crystal	space group	system	method	remark	d_min(Mg–O) at peak stress (neighbor pairs of the unstrained lattice) [Å]	longest Mg-O distance at maximum stress among pairs that are neighbours in the undeformed lattice [Å]
MgO	Fm-3m, No. 225	fully relaxed (111)[11-2] shear deformation	r2SCAN	past the first instability in r2SCAN	1.86	2.44